Calculated properties

Task: estimate the PBEsol on HSE06 geometries result for the nitrogen–scandium complex (N(O)–Sc(Hf)) in polar orthorhombic HfO2 (Pca2_1, No. 29) (defect charge +1, S = 1/2, O position (3 × Hf, d_avg = 2.10 Å), ~C1 point symmetry) (remark: the electron may be partly the host's own).
Answer: net spin on all the Hf atoms 0.02 electrons, net spin on all the N atoms 0.71 electrons, net spin on all the O atoms 0.27 electrons and net spin on all the Sc atoms 0.01 electrons